trigonal intermetallic Sn4Cu3Au [P-3m1] / DFT-PBEsol (remark: doubtful: it includes the strain energy of another functional's geometry) / excess enthalpy over a mechanical mixture of P63/mmc SnCu and P63/mmc SnAu: -6.295 meV per atom